DFT results

| crystal | space group | system | method | result |
|---|---|---|---|---|
| V2SiSe4 | Pnma | temperature: 300 | Boltzmann equation in r2SCAN | r2SCAN average phonon linewidth-to-frequency ratio at 300 K 0.5 % |
| Lu6TcO12 | R-3 | temperature: 300 | Boltzmann equation in r2SCAN | r2SCAN average phonon linewidth-to-frequency ratio at 300 K 3.7 %; fraction of the phonon thermal conductivity carried by interband tunneling at 300 K (r2SCAN BTE) 23.47 % |